| crystal | symmetry | method | result |
|---|---|---|---|
| Cs2Rb2HgSb2 | R-3m | r2SCAN+rVV10 | ⟨V_Bader⟩(Cs) 45.4 Å^3; ⟨V_Bader⟩(Rb) 35.9 Å^3; ⟨V_Bader⟩(Hg) 46.0 Å^3; ⟨V_Bader⟩(Sb) 64.0 Å^3 |
| NiPt | C2/m | r2SCAN meta-GGA | ⟨V_Bader⟩(Ni) 10.1 Å^3; ⟨V_Bader⟩(Pt) 16.2 Å^3 |
| C10H8Cl4O6Pb | C2/c | r2SCAN+rVV10 | ⟨V_Bader⟩(Pb) 21.1 Å^3; ⟨V_Bader⟩(H) 5.9 Å^3; ⟨V_Bader⟩(C) 8.3 Å^3; ⟨V_Bader⟩(O) 15.6 Å^3; ⟨V_Bader⟩(Cl) 29.6 Å^3 |
| SrMg2Ag4 | I4/mmm | r2SCAN meta-GGA | ⟨V_Bader⟩(Sr) 18.9 Å^3; ⟨V_Bader⟩(Mg) 7.5 Å^3; ⟨V_Bader⟩(Ag) 28.8 Å^3 |
| La4PdGe2 | I-42d | r2SCAN meta-GGA | ⟨V_Bader⟩(La) 25.0 Å^3; ⟨V_Bader⟩(Pd) 33.6 Å^3; ⟨V_Bader⟩(Ge) 34.5 Å^3 |
| CaZnGa | P-6m2 | r2SCAN meta-GGA | ⟨V_Bader⟩(Ca) 14.1 Å^3; ⟨V_Bader⟩(Zn) 22.9 Å^3; ⟨V_Bader⟩(Ga) 26.4 Å^3 |
| Y3CrO6 | R-3 | r2SCAN+U | ⟨V_Bader⟩(Y) 12.7 Å^3; ⟨V_Bader⟩(Cr) 8.0 Å^3; ⟨V_Bader⟩(O) 14.7 Å^3 |
| AgScF4 | P21/c | r2SCAN meta-GGA | ⟨V_Bader⟩(Ag) 20.4 Å^3; ⟨V_Bader⟩(Sc) 8.1 Å^3; ⟨V_Bader⟩(F) 14.3 Å^3 |
| Ag4Ga | I4/m | r2SCAN meta-GGA | ⟨V_Bader⟩(Ag) 17.4 Å^3; ⟨V_Bader⟩(Ga) 15.6 Å^3 |
| SnSb3Se6 | P21/m | r2SCAN+rVV10 | ⟨V_Bader⟩(Sn) 23.6 Å^3; ⟨V_Bader⟩(Sb) 22.4 Å^3; ⟨V_Bader⟩(Se) 30.8 Å^3 |
| Ag5Se2F | Cm | r2SCAN meta-GGA | ⟨V_Bader⟩(Ag) 18.1 Å^3; ⟨V_Bader⟩(Se) 23.4 Å^3; ⟨V_Bader⟩(F) 13.4 Å^3 |
| CrTi3Te8 | R-3m | r2SCAN+rVV10 | ⟨V_Bader⟩(Cr) 12.0 Å^3; ⟨V_Bader⟩(Ti) 10.8 Å^3; ⟨V_Bader⟩(Te) 36.3 Å^3 |
| RuRh2Pt | I-4m2 | r2SCAN meta-GGA | ⟨V_Bader⟩(Ru) 13.4 Å^3; ⟨V_Bader⟩(Rh) 13.5 Å^3; ⟨V_Bader⟩(Pt) 15.7 Å^3 |
| C16H24MgN2O8 | P-1 | r2SCAN+rVV10 | ⟨V_Bader⟩(N) 15.0 Å^3; ⟨V_Bader⟩(H) 5.8 Å^3; ⟨V_Bader⟩(Mg) 4.6 Å^3; ⟨V_Bader⟩(C) 9.2 Å^3; ⟨V_Bader⟩(O) 15.8 Å^3 |
| C5H4NBr3 | C2/m | r2SCAN+rVV10 | ⟨V_Bader⟩(C) 9.8 Å^3; ⟨V_Bader⟩(H) 5.4 Å^3; ⟨V_Bader⟩(N) 14.2 Å^3; ⟨V_Bader⟩(Br) 38.1 Å^3 |
| Ti6NbRu5 | Immm | r2SCAN meta-GGA | ⟨V_Bader⟩(Ti) 9.6 Å^3; ⟨V_Bader⟩(Nb) 17.7 Å^3; ⟨V_Bader⟩(Ru) 20.5 Å^3 |
| CaRhF6 | C2/m | r2SCAN meta-GGA | ⟨V_Bader⟩(Ca) 12.1 Å^3; ⟨V_Bader⟩(Rh) 10.5 Å^3; ⟨V_Bader⟩(F) 16.2 Å^3 |
| CaPd6Al12 | R-3m | r2SCAN meta-GGA | ⟨V_Bader⟩(Ca) 15.8 Å^3; ⟨V_Bader⟩(Pd) 29.7 Å^3; ⟨V_Bader⟩(Al) 10.7 Å^3 |
| Cu14ZnAs | Amm2 | r2SCAN meta-GGA | ⟨V_Bader⟩(Cu) 11.7 Å^3; ⟨V_Bader⟩(Zn) 11.4 Å^3; ⟨V_Bader⟩(As) 16.0 Å^3 |
| Ti2TeSe3 | Pm | r2SCAN+rVV10 | ⟨V_Bader⟩(Ti) 9.9 Å^3; ⟨V_Bader⟩(Te) 34.0 Å^3; ⟨V_Bader⟩(Se) 29.2 Å^3 |
| Ta5GeSi2 | I4/mcm | r2SCAN meta-GGA | ⟨V_Bader⟩(Ta) 15.5 Å^3; ⟨V_Bader⟩(Ge) 18.6 Å^3; ⟨V_Bader⟩(Si) 15.9 Å^3 |
| Ag2Ga2Al3 | P-1 | r2SCAN meta-GGA | ⟨V_Bader⟩(Ag) 20.0 Å^3; ⟨V_Bader⟩(Ga) 17.7 Å^3; ⟨V_Bader⟩(Al) 13.9 Å^3 |
| Tl2PbOsO6 | R-3 | r2SCAN meta-GGA | ⟨V_Bader⟩(Tl) 23.5 Å^3; ⟨V_Bader⟩(Pb) 20.2 Å^3; ⟨V_Bader⟩(Os) 9.0 Å^3; ⟨V_Bader⟩(O) 13.0 Å^3 |
| MgBi3 | Imm2 | r2SCAN+rVV10 | ⟨V_Bader⟩(Mg) 8.2 Å^3; ⟨V_Bader⟩(Bi) 37.3 Å^3 |
| CsTi(SO4)2 | P-1 | r2SCAN+U | ⟨V_Bader⟩(Cs) 36.1 Å^3; ⟨V_Bader⟩(Ti) 8.2 Å^3; ⟨V_Bader⟩(S) 3.5 Å^3; ⟨V_Bader⟩(O) 16.2 Å^3 |
| C19H14Cl2O3 | P21 | r2SCAN+rVV10 | ⟨V_Bader⟩(C) 10.1 Å^3; ⟨V_Bader⟩(H) 6.2 Å^3; ⟨V_Bader⟩(O) 16.9 Å^3; ⟨V_Bader⟩(Cl) 29.3 Å^3 |
| VCrFeGe | F-43m | r2SCAN meta-GGA | ⟨V_Bader⟩(V) 9.9 Å^3; ⟨V_Bader⟩(Cr) 11.0 Å^3; ⟨V_Bader⟩(Fe) 12.3 Å^3; ⟨V_Bader⟩(Ge) 14.7 Å^3 |
| Sc6PtAs2 | P-62m | r2SCAN meta-GGA | ⟨V_Bader⟩(Sc) 13.3 Å^3; ⟨V_Bader⟩(Pt) 38.5 Å^3; ⟨V_Bader⟩(As) 32.9 Å^3 |
| Ca4P | Pm-3m | r2SCAN+rVV10 | ⟨V_Bader⟩(Ca) 33.9 Å^3; ⟨V_Bader⟩(P) 45.4 Å^3 |
| LaRh2Ge2 | P4/nmm | r2SCAN meta-GGA | ⟨V_Bader⟩(La) 20.7 Å^3; ⟨V_Bader⟩(Rh) 19.8 Å^3; ⟨V_Bader⟩(Ge) 16.3 Å^3 |
| AgRe4O8F13 | C2 | r2SCAN+rVV10 | ⟨V_Bader⟩(Ag) 18.8 Å^3; ⟨V_Bader⟩(Re) 9.0 Å^3; ⟨V_Bader⟩(O) 14.8 Å^3; ⟨V_Bader⟩(F) 12.9 Å^3 |
| K4NaCe3O8 | R-3m | r2SCAN+U | ⟨V_Bader⟩(K) 19.3 Å^3; ⟨V_Bader⟩(Na) 8.7 Å^3; ⟨V_Bader⟩(Ce) 16.9 Å^3; ⟨V_Bader⟩(O) 16.8 Å^3 |